| crystal | symmetry | case | method | remark | result |
|---|---|---|---|---|---|
| TiCoY₂O₆ | P2₁/c, No. 14 | - | hybrid DFT (HSE06) | - | ε∞ 4.63; refractive index (RI) 2.15; birefringence δ 0.059; reflectivity below the band gap 0.133; electronic part of the polarisability (αel) 14.9 Å³ per formula unit |
| Bi₄CaO₉ | P2/c, No. 13 | at a temperature of 300 K | DFT (r2SCAN) | - | 50% quantile of the κL-weighted phonon frequency distribution for a 100 nm grain size 42 1/cm; 90% quantile of the κL-weighted phonon frequency distribution for a 100 nm grain size 278 1/cm |
| PdNdAs | P6₃/mmc, No. 194 | - | DFT (r2SCAN) | - | a-axis resistivity at room temperature 68 μΩ-cm; electrical resistivity along the c axis at room temperature 250 μΩ-cm |
| MgCaGe | Pnma, No. 62 | - | DFT (r2SCAN) | may be too low, without LO-TO splitting | largest phonon frequency in the Brillouin zone 289 1/cm |
| SnCa₃H₂ | Cmcm, No. 63 | - | DFT (r2SCAN) | - | average phonon frequency of the Ca atoms 162 1/cm; average phonon frequency of the Sn atoms 86 1/cm; average phonon frequency of the H atoms 983 1/cm |
| CsMn4Cl9 | I41/a | - | r2SCAN+U+rVV10 and HSE06 | - | total (electronic + ionic) dielectric constant 7.7 |
| cubic antiperovskite BiSr₃N | - | - | HSE06 + spin-orbit coupling | - | equilibrium electron-hole pair density of the undoped crystal at room temperature 6.9e+13 cm⁻³; equilibrium electron-hole pair density of the undoped crystal at 600 K 6.2e+16 cm⁻³; equilibrium electron-hole pair density of the undoped crystal at 900 K 8.2e+17 cm⁻³ |
| ordered Mg₀.₁₂₅Zn₀.₈₇₅Se | F4̄3m, No. 216 | - | DFT (r2SCAN) | - | average linear thermal expansion coefficient at 1000 K 8.5 ×10⁻⁶ K⁻¹; average linear thermal expansion coefficient at 1300 K 8.5 ×10⁻⁶ K⁻¹ |
| PdRb₂P₂ | Cmcm, No. 63 | at a temperature of 300 K | r2SCAN+rVV10 | - | lattice contribution to the thermal conductivity along a within one grain of size 100 nm 0.79 W/(m K); b-axis lattice thermal conductivity of a single 100 nm grain 0.65 W/(m K); lattice contribution to the thermal conductivity along c within one grain of size 100 nm 1.5 W/(m K) |
| HfBaSi₃O₉ | P6̄c2, No. 188 | - | DFT (r2SCAN) | - | ordinary index of refraction no (E ⊥ c) 1.677; nc 1.680 |
| ErAl3C3 | P63/mmc | - | DFT (r2SCAN) | - | ε∞ 9.95; refractive index (RI) 3.15; birefringence δ 0.126; reflectivity below the band gap 0.269; electronic part of the polarisability (αel) 15.4 Å³ per formula unit; max. polar LO freq. 850 1/cm |
| CoTe6O13 | P-1 | at 300 K | r2SCAN+U | - | κL,a 1.6 W/(m K); lattice thermal conductivity along the b axis 1.6 W/(m K); lattice part of the thermal conductivity along c 1.5 W/(m K) |
| Ca2Cu(PO4)2 | P-1 | - | r2SCAN and HSE06 | - | band center of the strongest IR absorption 986 1/cm; maximum IR mode intensity 1845 km/mol; total intensity of the IR-active modes 7773 km/mol; max. polar LO freq. 1125 1/cm |
| NbS₄ | C2/c, No. 15 | at a temperature of 600 K | r2SCAN+rVV10 | - | lattice thermal conductivity 2.8 W/(m K); isotopically pure lattice thermal conductivity 2.8 W/(m K); phonon thermal conductivity for a grain size of 100 nm 2.3 W/(m K); lattice component of thermal diffusivity 1.6 mm²/s; volumetric specific heat at constant volume 1.77 MJ/(m³ K); anharmonic phonon linewidth as a percentage of phonon frequency (weighted by heat capacity) 2.6 |
| Ba3MgRhO6 | R-3c | - | PBEsol+U | without LO-TO splitting | maximum zone-center phonon frequency (no LO-TO splitting) 589 1/cm |
| Y(SeO4)F | C2/m | - | DFT (r2SCAN) | - | avg. on-site spring constant k of Y 233 N/m; avg. on-site spring constant k of Se 979 N/m; avg. on-site spring constant k of O 278 N/m; avg. on-site spring constant k of F 111 N/m |